G0W0@ωB97X-D3(BJ)//ωB97X-D3(BJ) gives gaseous Hf(NH2)(NMe2)3 (name: amidotris(dimethylamido)hafnium) (remark: not checked against measurements) an ionisation energy of occupied level 19, counted from the highest, degenerate levels grouped of 39.2 eV.

G0W0@ωB97X-D3(BJ)//ωB97X-D3(BJ) predicts that gaseous (SiMe2OMe)2O (name: 1,3-dimethoxytetramethyldisiloxane) has an ionisation energy of occupied level 19, counted from the highest, degenerate levels grouped of 17.0 eV and an ionisation energy of occupied level 20, counted from the highest, degenerate levels grouped of 18.2 eV.

G0W0@ωB97X-D3(BJ)//ωB97X-D3(BJ) predicts that gaseous RhCp(CO)(SMe2) (name: carbonyl(cyclopentadienyl)(dimethyl sulfide)rhodium) (remark: not checked against measurements) has an ionisation energy of occupied level 19, counted from the highest, degenerate levels grouped of 17.7 eV, an ionisation energy of occupied level 20, counted from the highest, degenerate levels grouped of 17.9 eV, an ionisation energy of occupied level 21, counted from the highest, degenerate levels grouped of 20.2 eV, an ionisation energy of occupied level 22, counted from the highest, degenerate levels grouped of 22.2 eV, an ionisation energy of occupied level 23, counted from the highest, degenerate levels grouped of 23.2 eV and an ionisation energy of occupied level 24, counted from the highest, degenerate levels grouped of 25.5 eV.

G0W0@ωB97X-D3(BJ)//ωB97X-D3(BJ) predicts that gaseous VCl3(OSiMe3) (name: trichloro(trimethylsiloxo)vanadium) (remark: not checked against measurements) has an ionisation energy of occupied level 19, counted from the highest, degenerate levels grouped of 15.1 eV, an ionisation energy of occupied level 20, counted from the highest, degenerate levels grouped of 17.3 eV, an ionisation energy of occupied level 21, counted from the highest, degenerate levels grouped of 22.6 eV, an ionisation energy of occupied level 22, counted from the highest, degenerate levels grouped of 23.5 eV, an ionisation energy of occupied level 23, counted from the highest, degenerate levels grouped of 24.7 eV and an ionisation energy of occupied level 24, counted from the highest, degenerate levels grouped of 30.3 eV.

G0W0@ωB97X-D3(BJ)//ωB97X-D3(BJ) predicts that gaseous OtBu (name: tert-butoxyl radical) (remark: not checked against measurements) has an ionisation energy of occupied level 19, counted from the highest, degenerate levels grouped of 31.7 eV.

G0W0@ωB97X-D3(BJ)//ωB97X-D3(BJ) predicts that gaseous CoOI2 (name: diiodooxocobalt) (remark: not checked against measurements; a ground state's spin is unsure) has an ionisation energy of occupied level 19, counted from the highest, degenerate levels grouped of 13.4 eV, an ionisation energy of occupied level 20, counted from the highest, degenerate levels grouped of 14.4 eV, an ionisation energy of occupied level 21, counted from the highest, degenerate levels grouped of 15.0 eV, an ionisation energy of occupied level 22, counted from the highest, degenerate levels grouped of 15.4 eV, an ionisation energy of occupied level 23, counted from the highest, degenerate levels grouped of 20.7 eV and an ionisation energy of occupied level 24, counted from the highest, degenerate levels grouped of 21.4 eV.

G0W0@ωB97X-D3(BJ)//ωB97X-D3(BJ) predicts that gaseous InMePh (name: methyl(phenyl)indium) (remark: not checked against measurements) has an ionisation energy of occupied level 19, counted from the highest, degenerate levels grouped of 23.1 eV, an ionisation energy of occupied level 20, counted from the highest, degenerate levels grouped of 23.4 eV, an ionisation energy of occupied level 21, counted from the highest, degenerate levels grouped of 23.8 eV, an ionisation energy of occupied level 22, counted from the highest, degenerate levels grouped of 23.9 eV and an ionisation energy of occupied level 23, counted from the highest, degenerate levels grouped of 26.0 eV.

G0W0@ωB97X-D3(BJ)//ωB97X-D3(BJ) predicts that gaseous CoCl2(AsH3) (name: (arsine)dichlorocobalt) (remark: not checked against measurements) has an ionisation energy of occupied level 19, counted from the highest, degenerate levels grouped of 14.6 eV, an ionisation energy of occupied level 20, counted from the highest, degenerate levels grouped of 14.6 eV, an ionisation energy of occupied level 21, counted from the highest, degenerate levels grouped of 14.8 eV, an ionisation energy of occupied level 22, counted from the highest, degenerate levels grouped of 14.8 eV, an ionisation energy of occupied level 23, counted from the highest, degenerate levels grouped of 22.4 eV and an ionisation energy of occupied level 24, counted from the highest, degenerate levels grouped of 23.9 eV.

G0W0@ωB97X-D3(BJ)//ωB97X-D3(BJ) predicts that gaseous Mo(iPrCp) (name: (isopropylcyclopentadienyl)molybdenum) (remark: not checked against measurements) has an ionisation energy of occupied level 19, counted from the highest, degenerate levels grouped of 16.5 eV, an ionisation energy of occupied level 20, counted from the highest, degenerate levels grouped of 17.3 eV, an ionisation energy of occupied level 21, counted from the highest, degenerate levels grouped of 17.7 eV, an ionisation energy of occupied level 22, counted from the highest, degenerate levels grouped of 19.4 eV, an ionisation energy of occupied level 23, counted from the highest, degenerate levels grouped of 22.0 eV and an ionisation energy of occupied level 24, counted from the highest, degenerate levels grouped of 22.1 eV.

G0W0@ωB97X-D3(BJ)//ωB97X-D3(BJ) predicts that gaseous Ir(Me-amd)(CO) (name: carbonyl(N,N'-dimethylacetamidinato)iridium) (remark: not checked against measurements) has an ionisation energy of occupied level 19, counted from the highest, degenerate levels grouped of 23.4 eV, an ionisation energy of occupied level 20, counted from the highest, degenerate levels grouped of 24.2 eV, an ionisation energy of occupied level 21, counted from the highest, degenerate levels grouped of 26.9 eV, an ionisation energy of occupied level 22, counted from the highest, degenerate levels grouped of 29.6 eV and an ionisation energy of occupied level 23, counted from the highest, degenerate levels grouped of 33.3 eV.

G0W0@ωB97X-D3(BJ)//ωB97X-D3(BJ) gives gaseous GaCl(NEt2) (name: chloro(diethylamido)gallium) (remark: not checked against measurements) an ionisation energy of occupied level 19, counted from the highest, degenerate levels grouped of 24.2 eV, an ionisation energy of occupied level 20, counted from the highest, degenerate levels grouped of 24.4 eV, an ionisation energy of occupied level 21, counted from the highest, degenerate levels grouped of 24.5 eV, an ionisation energy of occupied level 22, counted from the highest, degenerate levels grouped of 24.5 eV, an ionisation energy of occupied level 23, counted from the highest, degenerate levels grouped of 26.4 eV and an ionisation energy of occupied level 24, counted from the highest, degenerate levels grouped of 26.4 eV.

G0W0@ωB97X-D3(BJ)//ωB97X-D3(BJ) predicts that gaseous Mo(CO)3(PF3) (name: tricarbonyl(trifluorophosphine)molybdenum) (remark: not checked against measurements) has an ionisation energy of occupied level 19, counted from the highest, degenerate levels grouped of 34.9 eV, an ionisation energy of occupied level 20, counted from the highest, degenerate levels grouped of 38.1 eV and an ionisation energy of occupied level 21, counted from the highest, degenerate levels grouped of 39.7 eV.

G0W0@ωB97X-D3(BJ)//ωB97X-D3(BJ) predicts that gaseous MoCpF (name: (cyclopentadienyl)fluoromolybdenum) (remark: not checked against measurements) has an ionisation energy of occupied level 19, counted from the highest, degenerate levels grouped of 34.3 eV.

G0W0@ωB97X-D3(BJ)//ωB97X-D3(BJ) predicts that gaseous GaMe(hfac) (name: (hexafluoroacetylacetonato)(methyl)gallium) (remark: not checked against measurements) has an ionisation energy of occupied level 19, counted from the highest, degenerate levels grouped of 17.1 eV, an ionisation energy of occupied level 20, counted from the highest, degenerate levels grouped of 18.2 eV, an ionisation energy of occupied level 21, counted from the highest, degenerate levels grouped of 18.7 eV, an ionisation energy of occupied level 22, counted from the highest, degenerate levels grouped of 19.9 eV, an ionisation energy of occupied level 23, counted from the highest, degenerate levels grouped of 20.8 eV and an ionisation energy of occupied level 24, counted from the highest, degenerate levels grouped of 21.7 eV.

G0W0@ωB97X-D3(BJ)//ωB97X-D3(BJ) gives gaseous OsF4 (name: osmium tetrafluoride) (remark: not checked against measurements; a ground state's spin is unsure) an ionisation energy of occupied level 19, counted from the highest, degenerate levels grouped of 37.3 eV.

G0W0@ωB97X-D3(BJ)//ωB97X-D3(BJ) predicts that gaseous W(C2Me2)(CO)5 (name: (2-butyne)pentacarbonyltungsten) (remark: not checked against measurements) has an ionisation energy of occupied level 19, counted from the highest, degenerate levels grouped of 24.0 eV, an ionisation energy of occupied level 20, counted from the highest, degenerate levels grouped of 25.3 eV, an ionisation energy of occupied level 21, counted from the highest, degenerate levels grouped of 33.7 eV and an ionisation energy of occupied level 22, counted from the highest, degenerate levels grouped of 34.5 eV.